Calculated properties

Crystal, Symmetry, Case, Functional, Remark, Result
F₆HfMn, "Fm-3m, No. 225", "neutral antisite Mn on the Hf sublattice, 32-atom simulation cell", PBEsol, -, net spin magnetization integrated over the cell 23 μ_B; maximum spin magnetic moment on a single atom 4.374 μ_B
hexagonal Sb₂Te, "P-3m1, No. 164", "Fe-for-Sb substitution (site 2 of 3), site fraction 1/24", MACE-MPA-0 (machine-learned potential), doubtful: it includes the strain energy of another functional's geometry, substitution energy E_sub 0.89 eV
Co₂Mo₂Ni₃Si₈, "R3m, No. 160", -, r2SCAN, -, DOS near EF (about ±0.4 eV) 0.434 states/eV per atom
Ag₃Te₂, "P2, No. 3", -, vdW-DF3-opt2, -, DOS near EF (about ±0.4 eV) 0.480 states/eV per atom